Simulation summary

Task: estimate the RPBE result for Ga diffusion along the Σ11 (113)[1-10] symmetric tilt grain boundary in fcc Cu (remark: the same calculation in r2SCAN missed its lab check).
Answer: migration energy of the substitutional gallium–copper vacancy complex along [1-10] 0.33 eV, migration energy of the substitutional gallium–copper vacancy complex along [33-2] 0.75 eV, migration energy of the Ga interstitial or interstitialcy along [1-10] 0.55 eV and migration energy of the Ga interstitial or interstitialcy along [33-2] 0.73 eV